First-principles data

| Crystal | Space group | Functional | Volume per atom [Å^3/atom] |
|---|---|---|---|
| lanthanum chromium tantalum oxide (LaCrTaO6) | P-31c | r²SCAN+U | 13 |
| Li5Fe2C2O14P2 | P1 | r²SCAN+U | 11 |
| lithium americium chloride (LiAmCl4) | I41/a | DFT-r2SCAN | 24 |
| lanthanum yttrium silicide (LaY2Si6) | P6/mmm | DFT-r2SCAN | 20 |